Calculated properties

We ran r2SCAN+rVV10 on BaZnF₄(010) grown on BaSnO₃(110), lattice match 2 and found that its ideal work of separation is 1.27 J/m², its smallest cross-interface atomic separation is 1.91 Å and its dipole potential step across the interface is -0.128 eV.
We ran r2SCAN+rVV10 with HSE06 band edges on the CaTe(100)/trigonal SiO₂(101̄1) interface, lattice match 2 and found that its Ev(film) - Ev(substrate) is 3.64 eV and its Ec(film) - Ec(substrate) is -2.20 eV.
When HgCd₂O₃ [C2/m, monoclinic] is calculated with r2SCAN, the bulk modulus B is 72 GPa.
When TaO₂(100) grown on TaN(101̄0) [P6̄2m] is calculated with r2SCAN+rVV10, the ideal work of separation is 4.42 J/m², the smallest cross-interface atomic separation is 2.14 Å and the Φ(film) − Φ(substrate) is -0.557 eV.